First-principles data

DFT (PBEsol) run on trigonal Y2Pt4InGa [P-3m1], (10-10) surface plane, 3.8 Å film (remark: doubtful) finished: DOS within ~0.2 eV of E_F = 0.571 states/eV per atom
PET-OMat-S (machine-learned potential) run on orthorhombic RuCoCu4Au3 [Imm2] finished: θ_D^el = 244.1 K
SevenNet-l3i5 (machine-learned potential) run on rock-salt SnTe [Fm-3m], W substituting for Sn, 1 in 16 finished: substitutional energy = 2.4 eV
MACE-MPA-0 (machine-learned potential) run on tetragonal Ta2V [P4/mmm] finished: volume per atom = 17 Å3/atom
DFT (PBEsol) run on orthorhombic In3PAs2 [Imm2], (100) surface plane, 8.5 Å film finished: surface formation energy = 0.6 J/m²
N12-SX run on triclinic CsHS2O7 [P-1], P atom occupying an O lattice site (site 7 of 7), 1 in 28 (remark: doubtful) finished: calculated largest eigenvalue gap in the neighborhood of the Fermi level = 2.834 eV
r2SCAN meta-GGA run on Cs2SnHgBr6 [R-3], (11-20) surface, 12.0 Å film finished: surface formation energy = 0.1 J/m²
r2SCAN meta-GGA run on corundum-type Ga2O3, Nb atom occupying a Ga lattice site, 1 in 16 finished: total spin magnetic moment of the cell = 1.926 Bohr magnetons
DFT (PBEsol) run on trigonal CsInVCl6 [P312] (remark: not the ground state) finished: highest spin moment of any atom = 2.387 Bohr magnetons
r2SCAN meta-GGA run on CdZn6S7 [R3m], neutral Zn vacancy (site 2 of 6), 42-atom cell finished: mean outward displacement of first-shell atoms from the defect site = -0.018 Å, max. displacement of host atoms = 0.092 Å
r2SCAN+SOC run on tetragonal Y3Au2Zn [P4/mmm], (110) surface plane, 5.0 Å film finished: surface formation energy = 1.1 J/m²
GAM run on triclinic HfTi5N5 [P-1], O atom occupying a N lattice site (site 1 of 3), 1 in 15 finished: substitutional energy = -1.9 eV
HSE06 hybrid DFT run on V5Al2 [C2/m], (001) surface, 13.2 Å film finished: calculated energy band gap = 0.0 eV
AM05 run on scheelite-type CsTcO4 [I41/a] (remark: doubtful: it includes the strain energy of another functional's geometry) finished: formation energy = -1.8 eV per atom
HISS run on orthorhombic ZrMoGe [Pnma], (010) surface plane, 5.3 Å film finished: work function φ = 4.0 eV
r2SCAN meta-GGA run on orthorhombic SnGe2Si4 [Imm2], neutral vacancy on the Si sublattice (site 7 of 8), 28-atom cell, from the pure elements finished: energy of formation = 2.3 eV
RS-DDH run on Ra2ZrSnO6 [Fm-3m], Rb substituting for Ra, 1 in 8 finished: calculated largest eigenvalue gap in the neighborhood of the Fermi level = 4.721 eV, highest spin moment of any atom = 0.044 Bohr magnetons
DFT (PBEsol) run on orthorhombic SrLaAgSTe2 [Cmcm] finished: minimum optical phonon frequency ω_min at the Γ point (imaginary modes negative) = 48.33 cm-1
DFT-LDA run on orthorhombic Ni2AuZn [Pmmn], (100) surface plane, 6.4 Å film (remark: doubtful: it includes the strain energy of another functional's geometry) finished: surface formation energy = 2.2 J/m²
r2SCAN meta-GGA run on Zr3Sb4 [I4/mmm], Sc substituting for Zr (14-fold site), 1 in 15 finished: DOS within ~0.4 eV of E_F = 0.466 states/eV per atom
r2SCAN meta-GGA run on Fe2Co2Pd [I4/mmm], (110) surface, 7.9 Å film finished: magnetic moment = 2.0 μB per atom
r2SCAN meta-GGA run on Ca2CdAs2 [Cmc21], neutral As vacancy (6-fold site), 30-atom cell finished: mean outward displacement of first-shell atoms from the defect site = -0.055 Å, max. displacement of host atoms = 0.425 Å
PBEsol+DMFT run on tetragonal Ta2Ru [I4/mmm], (001) surface plane, 9.7 Å film finished: long-time d-shell moment in the paramagnet (maximum over sites) = 0.142 Bohr magnetons, max. d-shell μ_inst = 1.514 Bohr magnetons, mass enhancement m*/m = 1.055
r2SCAN+SOC run on orthorhombic Ti5ReMo2 [Pmm2] finished: formation energy = -0.1 eV per atom